First-principles data

According to hybrid DFT (HSE06), the (110) surface plane of Ba3Sb2O (No. 55) (top layer Ba, then Ba and Sb, from the bulk band edges) has a CBM depth below vacuum of 1.9 eV.
According to r²SCAN with HSE06 band edges, a F_i center in bixbyite In2O3 (in the growth that favours it most) (remark: further charges may be stable) has a formation energy at the VBM for charge state +1 of 2.90 eV, a formation energy at the VBM for charge state 0 of 2.34 eV and a formation energy at the VBM for charge state -1 of 3.46 eV.
At the DFT (r2SCAN) level, the (0001) surface plane of ScInS2 (No. 194) (top layer a half layer of In, then S, from the bulk band edges) shows a CBM depth below vacuum of 3.5 eV.
At the hybrid DFT (HSE06) level, the (110) surface plane of CuMg2InSe4 (No. 8) (top layer Cu, then Se, from the bulk band edges) shows an ionization potential of 5.6 eV.
According to r²SCAN+rVV10, the (10-11) surface plane of ScInSe2 (No. 160) (top layer Se, then In and, on the other side, top layer Se, then Sc) has an averaged surface energy E_surf of 0.58 J m-2 and an average tensile surface stress (τ11 + τ22)/2 of 0.4 N/m.
According to DFT (r2SCAN), the (010) surface plane of Ba3Sc(CO3)F7 (No. 63) (top layer Sc, then 4 F and 2 Ba, from the bulk band edges) has an ionization potential of 6.0 eV.
According to DFT (r2SCAN), the (001) surface of CuAl (C2/m) (ending in Al over Cu) has a surface energy σ of 1.2 J m-2.
According to DFT (r2SCAN), the (100) surface plane of CoNiSi (No. 62) (top layer Co, then Ni) has a surface energy σ of 2.1 J m-2.
At the r²SCAN+rVV10 with HSE06 band edges level, a C_P center in Sr2GaSiP (No. 11) shows a number of unpaired electrons (q = 0) of 1 and a number of unpaired electrons (q = -1) of 0.00.
At the DFT (r2SCAN) level, the (11-20) surface plane of EuBN2 (No. 167) (top layer N, then 2 Eu) shows an outward shift δz of outer N atoms with respect to mid-slab of -0.09 angstrom.
At the r²SCAN with HSE06 band edges level, a Sb_Sn center in SrZnSn(PO4)2 (No. 2) (remark: further charges may be stable) shows an emission linewidth at room temperature for hole capture by the -1 charge state of 0.68 eV.
At the DFT (r2SCAN) level, the (010) surface plane of K2Mo2O7 (No. 2) (top layer 2 O, then K, from the bulk band edges) shows an ionization potential of 7.5 eV.
At the hybrid DFT (HSE06) level, CuGaF6 (C2/m) shows a calculated band gap of the monolayer of 4.03 eV.
At the r²SCAN+rVV10 with HSE06 band edges level, an O_Bi center in CaMg2Bi2 (No. 164) shows a zero-phonon line for electron capture in charge state +1 of 0.59 eV, a Franck–Condon relaxation energy on electron trapping by the +1 charge state of 0.23 eV, a mean phonon energy ħω for electron capture at q = +1 of 27 meV, a lower bound to the Huang-Rhys S factor for electron capture at a centre in charge state +1 of 8.4, a classical barrier for nonradiative electron capture in the +1 charge state of 0.14 eV and an emission peak energy for radiative electron capture in charge state +1 of 0.36 eV.
According to DD-RSH-CAM, a H_i center in luzonite-type In3GaAs4 (No. 215) has a (+/0) charge transition level above the VBM of 0.66 eV and a (+/0) charge transition level below the CBM of 0.00 eV.
At the r²SCAN+rVV10 with HSE06 band edges level, a V_Te center in ScSiTe3 (No. 162) (in the growth that favours it most) shows a formation energy at the VBM for charge state +2 of 1.33 eV, a formation energy at the VBM for charge state +1 of 1.86 eV and a formation energy at the VBM for charge state 0 of 2.18 eV.
At the DFT (r2SCAN) level, the (110) surface of Ge7Si25 (P1) (ending in Ge4Si4 over GeSi7, from the bulk band edges) shows a CBM depth below vacuum of 4.1 eV.
At the hybrid DFT (HSE06) level, a C_O-W_Hf pair in m-HfO2 (remark: some electrons of C_O–W_Hf(-4) may be the host's own; C_O–W_Hf can rearrange into a lower defect; shallow levels aren't counted) shows a lowest stable q of -4 e.
At the r²SCAN+rVV10 with HSE06 band edges level, Ge on W's site in 2H-WS2 (P63/mmc) shows a number of unpaired electrons (q = -1) of 1 and a number of unpaired electrons (q = -2) of 0.00.
According to r²SCAN+rVV10, GeSe (No. 166) has an exfoliation energy of 28.3 meV Å⁻², an energy per atom required to isolate a layer from the bulk of 172 meV/atom, a vacuum level shift ΔE_vac across the layer of 0.31 eV and a layer thickness between outermost atomic planes of 1.43 angstrom.
According to r²SCAN with HSE06 band edges, a Cl_O center in Nb2MoO8 (No. 1) (site 1a at 1.0 0.55 0.0) (remark: further charges may be stable) has a number of unpaired electrons (q = +1) of 0.00 and a number of unpaired electrons (q = 0) of 1.
According to DFT (r2SCAN), the (11-20) surface plane of Sr4Zn3F14 (No. 189) (top layer 2 F, then 2 F and Sr4F2 and, on the other side, top layer F, then F and 2 Zn) has an averaged surface energy E_surf of 0.65 J m-2, an occupied surface-state energy referenced to the valence band top of 0.87 eV and an average tensile surface stress (τ11 + τ22)/2 of 0.4 N/m.
At the r²SCAN+rVV10 level, MnAsTe4 (P2/m) shows a Mn–Te nearest-neighbor distance of 2.69 angstrom and an As–Te nearest-neighbor distance of 2.84 angstrom.
At the hybrid DFT (HSE06) level, the (101) surface of stannite CuZn2InS4 (I-42m) (ending in half a plane of Cu over S, from the bulk band edges) shows an ionization potential of 6.2 eV.
At the hybrid DFT (HSE06) level, the (10-11) surface plane of BaAg6F12 (No. 166) (top layer Ag (out of AgF2), then 2 F (out of AgF2) and 2 F, from the bulk band edges) shows an ionization potential of 7.5 eV.
At the r²SCAN+rVV10 with HSE06 band edges level, a S_i center in Mg3Se2S (No. 9) (remark: further charges may be stable) shows a (0/2−) charge transition level above the VBM of 3.00 eV and a (0/2−) charge transition level below the CBM of 0.85 eV.
At the r²SCAN with HSE06 band edges level, tetragonal Sr2MgMoO6 (remark: only lower bounds) shows a p-type pinning level above the valence band edge of 1.76 eV and an n-type Fermi-level limit below the conduction band edge of -0.82 eV.
At the hybrid DFT (HSE06) level, Al on Ti's site next to Y on Ti's site in anatase TiO2 (I41/amd) shows a pair binding energy (positive means attraction) for Fermi level in the middle of the gap of 0.03 eV, a pair binding energy (positive means attraction) for Fermi level at the conduction band minimum of 0.03 eV and a pair binding energy (positive means attraction) for neutral pair from neutral constituents of 0.87 eV.
At the r²SCAN with HSE06 band edges level, a Si_Sb center in AgGeSbO5 (No. 15) (in the growth that favours it most) (remark: further charges may be stable) shows a defect formation energy at mid-gap of 2.32 eV.
According to r²SCAN with HSE06 band edges, a Ti_Mg center in pseudobrookite MgTi2O5 (in the growth that favours it most) (remark: further charges may be stable) has a formation energy at the VBM for charge state +2 of -7.54 eV and a formation energy at the VBM for charge state +1 of -3.81 eV.
According to r²SCAN+rVV10 with HSE06 band edges, Se vacancy in CsCdAsSe3 (P21/c) (site 4e at 0.21 0.11 0.47) (remark: further charges may be stable) has a number of unpaired electrons (q = +2) of 0.00, a number of unpaired electrons (q = +1) of 1 and a number of unpaired electrons (q = 0) of 0.00.
According to RPA+ on HSE06's orbitals, interstitial manganese (Mn_i) diffusion in zinc-blende GaAs (1+ charge state, unpaired electrons: 4) has a barrier to long-range migration in 3D of 0.34 eV.